Calculated properties

According to r2SCAN+rVV10, a surface Si atom (bonded to H and 2 Si, and to Cl of the adsorbate; level with the adsorbate-free surface's top heavy atom) beside reacted GeCl4 (split into Cl3Ge (on Si) and Cl (on Si)) on Si(100)-(2×1), with one H on each dimer atom (coverage 0.85 per nm²) (remark: other products may be lower) has a silicon–hydrogen bond length of 1.49 Å, a lower end of the Si–Si bond-length range of 2.33 Å, a max. Si-Si bond distance of 2.36 Å and a silicon–chlorine bond distance to the adsorbate of 2.08 Å.